At the DFT (r2SCAN) level, tetragonal CrRh$_2$Zn (space group P4/mmm, #123) shows a shear modulus of 81.2 GPa, an E of 215 GPa, a Poisson coefficient of 0.32, a crystallographic density D$_x$ of 9.98 g cm⁻³, a bulk modulus of elasticity of 200 GPa and an elastic anisotropy index Aᵁ of 1.8.
According to DFT (r2SCAN), hexagonal Ba$_2$Sr$_3$GaAl$_5$ (space group P$\bar{6}$m2, #187) has a shear modulus of 17.3 GPa, an E of 44.3 GPa, a Poisson coefficient of 0.28, a crystallographic density D$_x$ of 3.75 g cm⁻³, a bulk modulus of elasticity of 33.2 GPa and an elastic anisotropy index Aᵁ of 0.12.